amorphous Ga-Zn-O with Ga:Zn = 1:2, O atom (bonded to 1 Ga and 3 Zn; 3.07 Å from the defect) at an O vacancy holding one H (charge -1; as H on metal; the missing O was bonded to 3 Ga; nearest metals Ga at 1.5 Å, Ga at 1.9 Å, Ga at 2.0 Å, Zn at 2.5 Å and Zn at 3.4 Å)
functional: r²SCAN
remark: not checked against measurements; a learned potential made the glass; it may ionize in a larger cell; metals trap two of the electrons, and in HSE06 such forms are almost never as stable as charge +1; without the cell's charged background, about 0.2 eV higher per unit of positive charge; with the core hole its sign may differ
ΔEB(O 1s, initial state) with respect to the pristine-film O average: 0.14 eV
initial-state O 1s core-level binding energy shift relative to the same atom in the defect-free structure: 0.05 eV

amorphous In-Ga-Zn oxide (In:Ga:Zn = 3:2:1), O atom (bonded to 1 Ga and 2 Zn; 3.78 Å from the defect) at an O vacancy holding one H (charge -1; as H on metal; the missing O was bonded to 2 In and 1 Ga; nearest metals In at 1.9 Å, In at 2.1 Å, Ga at 2.4 Å, Ga at 3.3 Å and Ga at 3.4 Å)
functional: r²SCAN
remark: not checked against measurements; a learned potential made the glass; it may ionize in a larger cell; metals trap two of the electrons, and in HSE06 such forms are almost never as stable as charge +1; without the cell's charged background, about 0.2 eV higher per unit of positive charge; with the core hole its sign may differ
ΔEB(O 1s, initial state) with respect to the pristine-film O average: -0.29 eV
initial-state O 1s core-level binding energy shift relative to the same atom in the defect-free structure: -0.09 eV

In-Ga-Zn oxide (amorphous, 4:1:1 metal atomic ratio), O atom (bonded to 2 In and 1 Ga; 3.74 Å from the defect) at an O vacancy (charge 0; the missing O was bonded to 2 In, 1 Ga and 1 Zn; nearest metals Zn at 1.7 Å, Ga at 2.0 Å, In at 2.4 Å, In at 2.6 Å and Ga at 3.2 Å)
functional: r²SCAN
remark: not checked against measurements; a learned potential made the glass; with the core hole its sign may differ
ΔEB(O 1s, initial state) with respect to the pristine-film O average: -0.42 eV
initial-state O 1s core-level binding energy shift relative to the same atom in the defect-free structure: -0.50 eV

amorphous In-Zn-O with In:Zn = 5:1, O atom (neighbours In at 2.03 Å (which has 5 O), In at 2.07 Å (5 O), In at 2.13 Å (5 O); 3.86 Å from the defect) at an O vacancy with one H 2.3 Å away (charge -1; as H on metal; the missing O was bonded to 1 In and 2 Zn; the metals nearest to the vacant site are Zn at 1.5 Å, Zn at 1.6 Å, In at 1.8 Å, In at 3.0 Å and In at 3.7 Å)
functional: r²SCAN
remark: not checked against measurements; a learned potential made the glass; it may ionize in a larger cell; metals trap two of the electrons, and in HSE06 such forms are almost never as stable as charge +1; without the cell's charged background, about 0.2 eV higher per unit of positive charge; with the core hole its sign may differ
ΔEB(O 1s, initial state) with respect to the pristine-film O average: -0.13 eV
initial-state O 1s core-level binding energy shift relative to the same atom in the defect-free structure: -0.49 eV

amorphous In-Ga oxide (In:Ga = 3:1), O atom (bonded to 2 In and 1 Ga; 2.87 Å from the defect) at an O vacancy holding one H (charge +1; as H on metal; the missing O was bonded to 4 In; nearest metals In at 2.2 Å, In at 2.4 Å, In at 2.6 Å, In at 2.7 Å and Ga at 2.9 Å)
functional: r²SCAN
remark: not checked against measurements; a learned potential made the glass; without the cell's charged background, about 0.2 eV higher per unit of positive charge; with the core hole its sign may differ
ΔEB(O 1s, initial state) with respect to the pristine-film O average: 0.41 eV
initial-state O 1s core-level binding energy shift relative to the same atom in the defect-free structure: 0.14 eV

amorphous In-Ga-O with In:Ga = 1:2, O atom (bonded to 2 In and 2 Ga; 2.55 Å from the defect) at an O vacancy (charge +2; the missing O was bonded to 1 In and 2 Ga; nearest metals Ga at 2.1 Å, Ga at 2.4 Å, Ga at 2.8 Å, In at 3.2 Å and Ga at 3.4 Å)
functional: r²SCAN
remark: not checked against measurements; a learned potential made the glass; includes a lasting rearrangement of the glass; without the cell's charged background, about 0.2 eV higher per unit of positive charge; with the core hole its sign may differ
ΔEB(O 1s, initial state) with respect to the pristine-film O average: 0.14 eV
initial-state O 1s core-level binding energy shift relative to the same atom in the defect-free structure: 0.35 eV

amorphous In-Ga-O with In:Ga = 2:1, O atom (of a hydroxyl; neighbours Ga at 1.90 Å (which has 5 O), In at 2.08 Å (5 O); H at 0.987 Å; 0.99 Å from the defect) at interstitial H (charge +1; as a hydroxyl; nearest metals Ga at 2.5 Å, In at 2.7 Å, In at 2.8 Å, Ga at 3.1 Å and In at 3.1 Å)
functional: r²SCAN
remark: not checked against measurements; a learned potential made the glass; includes a lasting rearrangement of the glass; without the cell's charged background, about 0.2 eV higher per unit of positive charge; with the core hole its sign may differ
ΔEB(O 1s, initial state) with respect to the pristine-film O average: 0.99 eV
initial-state O 1s core-level binding energy shift relative to the same atom in the defect-free structure: 0.71 eV

amorphous In2O3, O atom (bonded to 4 In; 2.90 Å from the defect) at interstitial H (charge -1; as a hydroxyl; nearest metals In at 2.5 Å, In at 2.6 Å, In at 2.8 Å, In at 2.9 Å and In at 3.0 Å)
functional: r²SCAN
remark: not checked against measurements; a learned potential made the glass; it may ionize in a larger cell; metals trap two of the electrons, and in HSE06 such forms are almost never as stable as charge +1; includes a lasting rearrangement of the glass; without the cell's charged background, about 0.2 eV higher per unit of positive charge; with the core hole its sign may differ
ΔEB(O 1s, initial state) with respect to the pristine-film O average: 0.14 eV
initial-state O 1s core-level binding energy shift relative to the same atom in the defect-free structure: -0.09 eV

amorphous Ga-Zn oxide (Ga:Zn = 5:1), O atom (bonded to 2 Ga and 1 Zn; 3.21 Å from the defect) at an O vacancy holding two H (charge 0; as two H on metals; the missing O was bonded to 3 Ga; nearest metals Ga at 1.9 Å, Ga at 2.1 Å, Ga at 2.6 Å, Ga at 3.0 Å and Ga at 3.4 Å)
functional: r²SCAN
remark: not checked against measurements; a learned potential made the glass; with the core hole its sign may differ
ΔEB(O 1s, initial state) with respect to the pristine-film O average: -0.70 eV
initial-state O 1s core-level binding energy shift relative to the same atom in the defect-free structure: 0.10 eV

amorphous Ga-Zn-O with Ga:Zn = 1:1, O atom (bonded to 2 Ga and 2 Zn; 3.04 Å from the defect) at interstitial H (charge -1; as H on metal; nearest metals Zn at 1.6 Å, Zn at 1.8 Å, Ga at 3.1 Å, Ga at 3.1 Å and Zn at 3.3 Å)
functional: r²SCAN
remark: not checked against measurements; a learned potential made the glass; usually not the lowest form at this charge; without the cell's charged background, about 0.2 eV higher per unit of positive charge; with the core hole its sign may differ
ΔEB(O 1s, initial state) with respect to the pristine-film O average: 0.58 eV
initial-state O 1s core-level binding energy shift relative to the same atom in the defect-free structure: 0.10 eV

amorphous In-Ga-Zn oxide (In:Ga:Zn = 5:1:3), O atom (bonded to 2 In and 2 Zn; 2.91 Å from the defect) at an O vacancy holding two H (charge +2; as one H on metal and a hydroxyl; the missing O was bonded to 2 In, 1 Ga and 1 Zn; nearest metals In at 2.2 Å, Zn at 2.2 Å, In at 2.3 Å, Ga at 2.3 Å and In at 3.4 Å)
functional: r²SCAN
remark: not checked against measurements; a learned potential made the glass; without the cell's charged background, about 0.2 eV higher per unit of positive charge; with the core hole its sign may differ
ΔEB(O 1s, initial state) with respect to the pristine-film O average: 0.18 eV
initial-state O 1s core-level binding energy shift relative to the same atom in the defect-free structure: 0.11 eV